Computed values

gas-phase reaction HfI4 + Si(OOH)(OSiH3)3 → Hf(OOSi(OSiH3)3)I3 + HI, second reactant: a molecular model of a hydroperoxide; surface modeled: silica | ωB97M-V//ωB97X-D3(BJ) (remark: not checked against measurements; another of the model's groups binds in the highest saddle, which may lie too low) | enthalpic barrier at 298 K from infinitely separated reactants along the singlet reaction path: -28.4 kJ/mol
the gas-phase reaction TiMe4 + H2S → TiMe3(SH) + CH4 | r2SCAN-D4//PBE0-D3(BJ) (remark: not checked against measurements; the barrier from the reactants' complex may be much higher) | single-step enthalpy barrier at 298 K from separated reactants: 25.4 kJ/mol
gas-phase reaction Mo(NEt2)5 → Mo(NHEt)(NEt2)4 + C2H4 | r2SCAN-D4//PBE0-D3(BJ) (remark: not checked against measurements) | single-step barrier height in enthalpy at 298 K: 251.9 kJ/mol
gas-phase reaction MoOF4 + Si(OH)3(Si(OH)3) → MoO(Si(OH)3)F3 + SiF(OH)3, second reactant: a molecular model of an oxygen vacancy, which is an Si-Si bond; surface modeled: silica | PBE0-D3(BJ)//ωB97X-D3(BJ) (ωB97X-V for some structures) (remark: not checked against measurements; another of the model's groups binds in the highest saddle, which may lie too low) | enthalpic barrier at 298 K from infinitely separated reactants along the singlet reaction path: 61.3 kJ/mol
gas-phase reaction SiCl(CH3)3 + cyclo[OSiH2OSiH2] → Si(CH3)3(OSiH2OSiH2Cl), second reactant: a molecular model of a siloxane ring of two Si; surface modeled: silica | ωB97M-V//ωB97X-D3(BJ) (remark: not checked against measurements) | enthalpic barrier at 298 K from infinitely separated reactants along the singlet reaction path: 66.0 kJ/mol
the gas-phase reaction Ge(OiPr)4 → GeH(OiPr)3 + Me2CO | ωB97M-V//PBE0-D3(BJ) (remark: not checked against measurements) | single-step barrier height in enthalpy at 298 K: 241.0 kJ/mol | ΔG‡ (298 K, 1 bar), one step: 243 kJ/mol | ΔG‡ (500 K, 1 bar), one step: 243 kJ/mol | ΔG‡ (700 K, 1 bar), one step: 243 kJ/mol
gas-phase reaction WF4 + SiH4 → WHF3 + SiH3F | ωB97M(2)//PBE0-D3(BJ) (remark: not checked against measurements; the products need a change of spin; oxidative addition wasn't searched) | single-step enthalpy barrier at 298 K from separated reactants: 60.2 kJ/mol
gas-phase reaction SiH2Cl2 → SiCl2 + H2 | ωB97M-V//PBE0-D3(BJ) (remark: this method missed its lab check) | single-step barrier height in enthalpy at 298 K: 306.7 kJ/mol | ΔG‡ (298 K, 1 bar), one step: 305 kJ/mol | ΔG‡ (500 K, 1 bar), one step: 303 kJ/mol | ΔG‡ (700 K, 1 bar), one step: 302 kJ/mol